Computed values

| compound | space group | system | functional | ΔE$_f$ [eV per atom] |
|---|---|---|---|---|
| Ba3P2Se8 | C2 | - | r2SCAN | -1.29 |
| RbAc2GaS5 | I4/mcm | - | r2SCAN | -1.94 |
| SiNF | P213 | - | r2SCAN | -1.95 |
| CaPd$_3$Cu$_2$As$_3$ | Cmcm, #63 | spin-restricted | r2SCAN+rVV10 | -0.46 |
| MnFe3Al2 | C2/m | - | r2SCAN | -0.15 |
| Tl$_3$Bi$_4$O$_{12}$ | R3, #146 | - | r2SCAN | -0.96 |
| CoNiBe$_2$ | Fm$\bar{3}$m, #225 | - | PBE | -0.41 |
| ordered Sr$_{0.5}$Ca$_{0.5}$S | P4/mmm, #123 | - | r2SCAN+rVV10 | -2.46 |
| Cs$_4$Ge$_9$ | I4mm, #107 | - | r2SCAN | -0.22 |
| PbTaSe2 | P-6m2 | - | r2SCAN | -0.69 |
| pyrite-type MgSe2 | Pa-3 | - | HSEsol | -0.99 |
| HgHfF$_6$ | R$\bar{3}$, #148 | - | HSE06 | -3.04 |
| FrCuCl$_3$ | C222$_1$, #20 | - | r2SCAN+rVV10 | -1.43 |
| GdTaVO6 | P21 | - | r2SCAN | -3.15 |
| barium fluorogermanate | R$\bar{3}$m, #166 | - | PBE | -3.07 |
| Cs$_2$NiAuO$_4$ | Amm2, #38 | - | r2SCAN+U | -1.10 |